Formula; Symmetry; Case; Functional; Result
monoclinic O6Si2Zr; C2/c, no. 15; -; r²SCAN; r2SCAN Boltzmann-transport lattice thermal conductivity κ_l along the best-conducting direction at 600 K 5.98 W/m·K
triclinic Ba3Ga4O9; P-1, no. 2; -; r²SCAN; r2SCAN Boltzmann-transport lattice thermal conductivity κ_l along the best-conducting direction at 600 K 1.12 W/m·K
triclinic O12Y4Zr3; P-1, no. 2; -; r²SCAN; r2SCAN Boltzmann-transport lattice thermal conductivity κ_l along the best-conducting direction at 600 K 3.95 W/m·K
YAlO3; Pnma; -; r²SCAN; r2SCAN Boltzmann-transport lattice thermal conductivity κ_l along the best-conducting direction at 600 K 6.08 W/m·K
tetragonal Ba8BrP5; I-4, no. 82; temperature: 600; r2SCAN+rVV10; "r2SCAN Boltzmann-transport lattice thermal conductivity κ_l along the best-conducting direction at 600 K 0.71 W/m·K; mean κ_lat at 600 K with no phonon–isotope scattering (r2SCAN phonon BTE) 0.69 W/m·K; proportion of heat-carrying phonon scattering due to four-phonon interactions in an r2SCAN BTE calculation at 600 K 14.6 %; κ-weighted median phonon MFP (r2SCAN, BTE, 600 K) 11.9 nm; lattice thermal conductivity along the a axis at 600 K from the Boltzmann transport equation with r2SCAN 0.69 W/m·K; lattice thermal cond. κ_latt ∥ b (T = 600 K, r2SCAN, Boltzmann eq.) 0.69 W/m·K"
calcium ferrite-type CaAl2O4; Pnma; -; r²SCAN; r2SCAN Boltzmann-transport lattice thermal conductivity κ_l along the best-conducting direction at 600 K 10.53 W/m·K